Computed values

RPBE//r2SCAN+rVV10 gives the reaction O-SiMe2(NMe2)* + MeOH → O-SiMe2(OMe)* + HNMe2 (co-reactant's ligand exchange; following O-H* + SiMe2(NMe2)2 → O-SiMe2(NMe2)* + HNMe2; the grafted Si is bonded to one O of the surface) on silanol-terminated SiO₂(101) in the α-cristobalite structure, αOH = 4.9 OH/nm² (single silanols only) (A = 1.63 nm² per surface cell) (remark: r2SCAN+rVV10 missed its lab check on barriers; a higher saddle may lie on the way) an activation barrier (from the adsorbed state) of 1.61 eV and a transition-state energy (relative to the separated reactants) of 1.35 eV. HSE06-D3(BJ)//r2SCAN+rVV10 with a CCSD(T) cluster correction gives the etch step (*Si)GeCl3 → *SiCl + GeCl2(g) (GeCl2 leaving) on H-terminated Si(111) (one H per surface Si atom) (simulation cell of 1.15 nm²) (remark: r2SCAN+rVV10 missed its lab check on barriers) an activation barrier of 1.37 eV and a reverse barrier (from the adsorbed products) of 0.93 eV.